Calculated properties

3C-SiC, pair made of aluminum substituting for silicon and antisite carbon on the silicon sublattice (AlSi–CSi), 3C polytype, charge 0, spin 1/2, about Cs symmetry, nucleus: C with 1 C at 1.69 Å and 3 Si at 1.92 to 1.93 Å, 2.6 Å from the atom with the most spin by DD-PBE0 on HSE06 geometries → isotropic ¹³C hyperfine coupling a 22.6 MHz, axial ¹³C hyperfine coupling b (A∥ = a + 2b) 6.13 MHz, net spin on the atom (in its Voronoi cell) 0.054 electrons
BN (F-43m), antisite boron on the nitrogen sublattice (BN), net magnetization 0 μB (q = +2), 1 μB (q = +1) by HISS (remark: a lower electronic state was found; the spin is unsure; such values missed their lab check) → vertical emission energy if radiative (electron capture at charge +2) 4.81 eV, vertical photoionization energy (hole release from charge +2) 1.84 eV